DFT results

Calculations on a Zn atom (with a share of the trapped electrons; neighbours O at 1.96 and 2.01 Å; nearest metal Ga at 2.51 Å; 1.53 Å from the defect) at an O vacancy (charge 0; the missing O was bonded to 1 In, 2 Ga and 1 Zn; nearest metals Zn at 1.5 Å, Ga at 1.7 Å, Ga at 2.3 Å, In at 2.4 Å and Ga at 3.7 Å) in InGaZnO4 (amorphous, low density, 5.53 g/cm³) with r2SCAN ΔSCF (remark: not checked against measurements; a learned potential made the glass) yield a core-level Zn 2p binding-energy shift (relative to its element's mean in the defect-free film) of 0.21 eV.